Calculated properties

Calculations on Hf in place of one Mo atom 0.7 Å below the Mo(111) surface with rev-vdW-DF2 (remark: this method missed its lab check on pure metals) yield a substitution energy of Hf for Mo relative to bulk Hf and bulk Mo of -0.29 eV and an energy change on moving the impurity to this site from an equivalent site 5.2 Å below the surface of -0.13 eV.